- amorphous gallium zinc oxide with an atomic Ga:Zn ratio of 2:1, Zn atom (bonded to 5 O; to 4 O without the defect; 3.58 Å from the defect) at an O vacancy holding two H (charge 0; as two H on metals; the missing O was bonded to 2 Ga and 1 Zn; nearest metals Ga at 1.7 Å, Zn at 1.8 Å, Ga at 2.1 Å, Ga at 3.0 Å and Ga at 3.3 Å): DFT (r2SCAN) (remark: not checked against measurements; a learned potential made the glass; with the core hole its sign may differ) Zn 1s BE shift (initial state only) vs. mean Zn BE of the defect-free film -0.17 eV, Zn 1s BE shift (initial state only, same atom, defective minus pristine) -0.48 eV